rutile GeO2 (P42/mnm), N on O's site next to a vacancy of O, charge +4, C1 but nearly Cs symmetry, local vibrational mode: the 2nd highest of 2, mainly a stretch of Ge-N
functional: r²SCAN
remark: its lab check passed, but had no case like this
harmonic ¹⁴N → ¹⁵N isotope shift for the defect N atom: -27.5 cm-1

alpha-aluminum(III) oxide, Zn_{Al}–Va_{O} complex, in its lowest form at each charge
functional: r²SCAN
remark: not checked against measurements
V_rel (q = +1, E_F = VBM): 5.6 Å3
V_rel (q = +1, E_F = CBM): 13.5 Å3
gradient of formation energy against tensile biaxial strain, (001) plane, charge +1, p-type limit (E_F at VBM): -70 meV/%
minimum ∂E_form/∂ε over orientations, uniaxial tension along [100] with lateral relaxation, charge state +1, Fermi level at E_v: -53 meV/%
max. dE_f/dε over orientations (uniaxial stress ∥ [100], tensile ε > 0, q = +1, E_F = E_VBM): 20 meV/%

cobalt disilicide (CoSi2) (Fm-3m, No. 225), Sb on Si's site near Si on Co's site
functional: r²SCAN
remark: probably only metastable against splitting into two defects
distance from the Sb defect atom to the nearest Si site of the perfect lattice: 0.04 Å

hydroxylated monoclinic HfO2(-111), with 2.3 terminal OH and 2.3 bridging OH per nm², Br atom (in Br2HHfO; bonded to Hf) of the adsorbed product of the step O-HfBr3* + H2O → O-HfBr2(OH)* + HBr (earlier: HfBr4 binds at O-H and loses Br as HBr), coverage 0.76 per nm²
functional: HSE06 ΔSCF on r²SCAN+rVV10 geometries
remark: its lab check passed, but had no case like this; the product may have lower forms
E_B(Br 3d5/2) (adsorbate-free surface E_vac = 0, calibrated to one experimental line): 74.10 eV

wurtzite AlN (P63mc), S on N's site next to interstitial N, in its lowest form at each charge
functional: r²SCAN
remark: not checked against measurements
relaxation volume in charge state 0: 19.0 Å3
slope of the defect formation energy versus biaxial strain in the (001) plane (tensile positive) for charge state 0: -421 meV/%
strain derivative of the defect formation energy for uniaxial stress along [100] (tensile strain positive), charge state 0, minimum over defect orientations: -182 meV/%
maximum ∂E_form/∂ε over orientations, uniaxial tension along [100] with lateral relaxation, charge state 0: -86 meV/%

ruthenium monoaluminide (RuAl) (Pm-3m, No. 221), pair of carbon and hydrogen interstitials, CsCl type structure, 108-site supercell, 2.84 Å apart, sharing 1 host neighbour, C beside 2 Al and 4 Ru, H beside 2 Ru and 2 Al
functional: PBEsol on rescaled r²SCAN geometries
remark: not checked against measurements
E_b (positive if bound): -0.055 eV

gallium monoarsenide (GaAs) (F-43m, No. 216), ordered alloy with nitrogen at a site fraction x = 1/8 on the arsenic sublattice, neutral Ga8As7N cell of symmetry F-43m, in tension along [111], other stresses relaxed
functional: r²SCAN
remark: the structure may change to another form before the highest stress
volume change at 6.6% tensile strain: 5.1 %
volume change at 9.1% tensile strain: 7.2 %
volume change at 11.6% tensile strain: 9.2 %
volume change at 14.1% tensile strain: 11.3 %
volume change at 16.6% tensile strain: 13.4 %
volume change at 19.1% tensile strain: 15.7 %

V_O in a-In-Si-Zn-O (In:Si:Zn = 3:1:2), mean over sites, Fermi level at the conduction band minimum, against ½O2
functional: HISS
remark: a learned potential made the glass; not checked against measurements
defect formation energy, q = +2: 3.95 eV